{"formula": "GdGaWO6", "sg": "P21", "xc": "r²SCAN", "E_form [eV per atom]": -2.70}
{"formula": "NaAsSeS", "sg": "Pm", "xc": "HSE", "calculated lowest direct bandgap [eV]": 0.73}
{"formula": "Na2NiPdF6", "sg": "I4/m", "xc": "GGA-PBE", "magnetic moment [μB/atom]": 0.00}
{"formula": "Co3Ni4H3", "sg": "R3", "xc": "r²SCAN", "V/N [Å3/atom]": 8.1}
{"formula": "Sr2NI", "sg": "R-3m", "xc": "HSE", "calculated lowest direct bandgap [eV]": 2.91, "ρ [g/cc]": 4.87, "E_hull (compound itself excluded from the hull) [meV per atom]": -54}
{"formula": "V2SBrCl", "sg": "P-3m1", "xc": "r2SCAN+rVV10", "magnetic moment [μB/atom]": 0.00}
{"formula": "TiVMo2", "sg": "F-43m", "xc": "GGA-PBE", "calculated bandgap energy [eV]": 0.00}
{"formula": "HfCoH6", "sg": "F-43m", "xc": "PBEsol, harmonic", "minimum PBEsol ω_opt at Γ (< 0 if imaginary) [cm^-1]": 204, "GGA-PBEsol frequency of the top Gamma-point phonon excluding the LO shift [cm^-1]": 1749, "lowest phonon frequency at cell-doubling q-points (PBEsol, negative if imaginary) [cm^-1]": 79, "PBEsol frequency of the most unstable phonon mode (negative, or 0 if no mode is unstable) [cm^-1]": 0, "highest phonon frequency calculated with PBEsol [cm^-1]": 1749, "average phonon wavenumber in GGA-PBEsol [cm^-1]": 876}
{"formula": "TiTa8Te", "sg": "P4/nmm", "case": "compare: mixture", "xc": "LDA against the same mixture", "LDA energy relative to the mixture of competing phases [meV per atom]": 4}
{"formula": "TiMo2B6", "sg": "R-3m", "xc": "r²SCAN", "E_form [eV per atom]": -0.67}
{"formula": "MgBeAl2", "sg": "Cmcm", "xc": "r²SCAN", "rigidity modulus [GPa]": 46, "Young modulus [GPa]": 116}
{"formula": "Ce2UO6", "sg": "Immm", "xc": "r2SCAN+U", "remark": "the magnetic order is undecided", "magnetic moment [μB/atom]": 0.22}